Computed values

TlAuCl$_4$ (No. 12) by r²SCAN+rVV10 -> density 5.43 g/cm³, cohesive energy 2.63 eV/atom
CsSb(CO3)F2 (P1) by r2SCAN -> density 3.89 g/cm³, energy above competing phases -4 meV/atom, cohesive energy 4.65 eV/atom
B2 NiSi (No. 221) by r2SCAN -> density 6.57 g/cm³, cohesive energy 4.90 eV/atom, states at Fermi level 0.212 per eV per atom; vs experiment: NiSi (Pnma): density = 5.93 g/cm³
antiperovskite Ni$_3$ZnC by r2SCAN -> density 8.10 g/cm³, energy above competing phases 108 meV/atom, cohesive energy 4.66 eV/atom, states at Fermi level 0.89 per eV per atom
LiAsSeS (No. 9) by r2SCAN -> density 3.80 g/cm³, energy above competing phases 2 meV/atom, cohesive energy 3.16 eV/atom
B$_3$PS$_2$ (No. 160) by r²SCAN+rVV10 -> density 2.71 g/cm³, energy above competing phases 46 meV/atom, cohesive energy 5.21 eV/atom
Li$_9$Cr$_2$F$_{15}$ (No. 2) by r²SCAN+U -> density 3.07 g/cm³, energy above competing phases 14 meV/atom
LiGaH$_4$ (No. 121) by r²SCAN+rVV10 -> density 2.19 g/cm³, cohesive energy 2.46 eV/atom
CsLiBe$_2$Cl$_6$ (No. 1) by r²SCAN+rVV10 -> density 2.65 g/cm³, energy above competing phases 0 meV/atom, cohesive energy 3.77 eV/atom
CsKWO$_4$ (No. 63) by r2SCAN -> density 4.55 g/cm³, energy above competing phases 20 meV/atom, cohesive energy 5.34 eV/atom
BeNH (No. 129) by r2SCAN -> density 1.81 g/cm³, cohesive energy 4.52 eV/atom
NiSi$_2$P$_3$ (No. 9) by r2SCAN -> density 3.35 g/cm³, cohesive energy 4.32 eV/atom, states at Fermi level 0.386 per eV per atom
Mg$_3$CAs (No. 221) by r2SCAN -> density 3.27 g/cm³, energy above competing phases 250 meV/atom, cohesive energy 3.27 eV/atom, states at Fermi level 0.52 per eV per atom
LiAgTe (No. 62) by r2SCAN -> density 5.92 g/cm³
CdGaAlTe$_4$ (No. 82) by r²SCAN+rVV10 -> density 5.36 g/cm³, cohesive energy 3.07 eV/atom
Pt2H (P-6m2) by r²SCAN+rVV10 -> density 17.78 g/cm³, energy above competing phases 35 meV/atom, cohesive energy 4.83 eV/atom, states at Fermi level 0.57 per eV per atom
PaH$_2$ (No. 225) by r2SCAN -> density 10.19 g/cm³, energy above competing phases 69 meV/atom, cohesive energy 3.95 eV/atom, states at Fermi level 0.32 per eV per atom
YRh$_2$Si$_2$ (No. 139) by r2SCAN -> density 7.17 g/cm³, energy above competing phases -101 meV/atom, cohesive energy 6.06 eV/atom, states at Fermi level 0.45 per eV per atom
Sr$_3$Ag$_2$O$_4$Cl$_2$ (No. 139) by r2SCAN -> density 5.28 g/cm³, energy above competing phases -5 meV/atom, cohesive energy 4.29 eV/atom, states at Fermi level 0.12 per eV per atom
La2MgTiO6 (P21/m) by r2SCAN -> density 6.03 g/cm³, energy above competing phases 19 meV/atom, cohesive energy 6.68 eV/atom
Ta2NbSi (I-4) by r2SCAN -> density 11.85 g/cm³, energy above competing phases 28 meV/atom, cohesive energy 7.22 eV/atom, states at Fermi level 0.59 per eV per atom
W$_2$NiB$_2$ (No. 71) by r2SCAN -> density 14.56 g/cm³, energy above competing phases -35 meV/atom, cohesive energy 7.04 eV/atom, states at Fermi level 0.29 per eV per atom
NaBCl$_4$ (No. 82) by r2SCAN -> density 1.94 g/cm³, energy above competing phases 29 meV/atom, cohesive energy 3.50 eV/atom
KReN$_2$ (No. 194) by r2SCAN -> density 8.80 g/cm³, energy above competing phases 77 meV/atom, cohesive energy 4.80 eV/atom
monoclinic ScOF by r2SCAN -> density 3.87 g/cm³, energy above competing phases -42 meV/atom, cohesive energy 6.66 eV/atom
RbSnSb (No. 186) by r²SCAN+rVV10 -> density 4.73 g/cm³, energy above competing phases -39 meV/atom, cohesive energy 2.79 eV/atom
LaRuH$_5$ (No. 71) by r2SCAN -> density 6.03 g/cm³, energy above competing phases 46 meV/atom
La2IO6Cl (P21212) by r2SCAN -> density 5.40 g/cm³, energy above competing phases 9 meV/atom, cohesive energy 4.92 eV/atom
SrMgSbH (No. 156) by r2SCAN -> density 4.12 g/cm³, energy above competing phases 25 meV/atom
Ta$_3$Te$_4$ (No. 176) by r²SCAN+rVV10 -> density 9.73 g/cm³, energy above competing phases 53 meV/atom, cohesive energy 5.35 eV/atom, states at Fermi level 0.41 per eV per atom
CaMgNH (P3m1) by r2SCAN -> density 2.37 g/cm³, energy above competing phases 25 meV/atom, cohesive energy 3.57 eV/atom
Li$_3$LuF$_6$ (No. 149) by r²SCAN+rVV10 -> density 4.88 g/cm³, cohesive energy 5.10 eV/atom